Computed values

At the r²SCAN+rVV10 level, TlBaAg2Te4 in I4mm, #107 shows a bulk elastic modulus of 37 GPa.